At the r2SCAN+U level, a disordered solid solution of YV0.25Mn0.75O3 (Pnma, #62) shows a mean first-shell distance R for V–O pairs of 2.02 Å and a mean first-shell distance R for Mn–O pairs of 2.03 Å.